Computed values

DFT-PBE predicts that SnFeSc10Ge6 (#162) has an enthalpy of formation of -0.63 eV atom⁻¹.
MACE-MPA-0 (machine-learned potential) predicts that a 2D sheet of ordered NbWS2Te1.5Se0.5 has an enthalpy of formation of -0.63 eV atom⁻¹.
DFT-PBEsol gives LuAlO3 (LuAP) (#167) an enthalpy of formation of -3.37 eV atom⁻¹.
revPBE gives Co3PdCu2 (P3m1) an enthalpy of formation of 0.11 eV atom⁻¹.
MACE-MPA-0 (machine-learned potential) predicts that AuAgIn3 (C2) has an enthalpy of formation of -0.08 eV atom⁻¹.
SevenNet-0 (machine-learned potential) gives Cd6S5Se (#156) an enthalpy of formation of -0.63 eV atom⁻¹.
MACE-MPA-0+D3(BJ) (machine-learned potential) predicts that ordered GaSe0.5S0.5 (#164) (ordering with P-3m1 symmetry, 17% of pairs unlike) has an enthalpy of formation of -0.66 eV atom⁻¹.
r2SCAN+D3(BJ) gives HgSnSe2 (#8) (remark: doubtful: it includes the strain energy of another functional's geometry) an enthalpy of formation of -0.32 eV atom⁻¹.
MACE-MPA-0 (machine-learned potential) predicts that W2Al (#69) has an enthalpy of formation of 0.02 eV atom⁻¹.
MACE-MPA-0+D3(BJ) (machine-learned potential) gives ordered InP0.375As0.625 (#3) an enthalpy of formation of -0.18 eV atom⁻¹.
DFT-PBE predicts that Co2CaP2 (#139) (remark: doubtful: it includes the strain energy of another functional's geometry) has an enthalpy of formation of -0.85 eV atom⁻¹.
SevenNet-l3i5 (machine-learned potential) gives ordered Hf0.5Zr0.5ReSi (#189) an enthalpy of formation of -0.78 eV atom⁻¹.
SevenNet-l3i5 (machine-learned potential) predicts that Nb3HfSe5O3 (#25) has an enthalpy of formation of -1.39 eV atom⁻¹.
DFT-PBEsol gives PdCo2Ti (#99) (remark: doubtful: it includes the strain energy of another functional's geometry) an enthalpy of formation of -0.16 eV atom⁻¹.
DFT-r2SCAN gives Ba2NbZrO6 (P4/mmm) an enthalpy of formation of -3.34 eV atom⁻¹.
DFT-PBEsol predicts that ordered AlAs0.5Sb0.5 (#160) has an enthalpy of formation of -0.24 eV atom⁻¹.
DFT-PBEsol predicts that CsGeBrCl2 (P4/mmm) has an enthalpy of formation of -1.34 eV atom⁻¹.
DFT-PBE predicts that NiCs2As2 (#63) has an enthalpy of formation of -0.42 eV atom⁻¹.
PBE+U predicts that MnTl3Na2F9 (#26) has an enthalpy of formation of -2.50 eV atom⁻¹.
LAK predicts that Mg2TiHfO6 (R3) has an enthalpy of formation of -3.42 eV atom⁻¹.
PET-OMat-S (machine-learned potential) gives SnInAu2 (#123) (remark: doubtful: it relaxed to a cell whose proportions differ from the given one's by over 8%) an enthalpy of formation of -0.09 eV atom⁻¹.
RPBE gives ReWSeTe3 (#6) (remark: doubtful: it includes the strain energy of another functional's geometry) an enthalpy of formation of -0.03 eV atom⁻¹.
DFT-PBEsol gives Ru3Sb (Pmmn) an enthalpy of formation of 0.16 eV atom⁻¹.
PBE+D3(BJ) gives Ti3LiS6 (#164) an enthalpy of formation of -1.51 eV atom⁻¹.